PBE gives NaCl-type CeS (in the LaS lattice) an average nearest-neighbour interatomic distance of 2.941 angstrom and a mean bond length between the Ce site and its 6 nearest neighbours of 2.941 angstrom.